Calculated properties

r2SCAN+rVV10 with HSE06 band edges run on Pm-3m CsPbCl3(110) on R-3m SrCN2(01-12) (remark: this method missed its lab check) finished: conduction offset (film less substrate) = -1.65 eV
r2SCAN+rVV10 with HSE06 band edges run on P42/nmc HfO2(101) on R-3m Bi2Te2S(0001) (remark: this method missed its lab check) finished: conduction offset (film less substrate) = 3.55 eV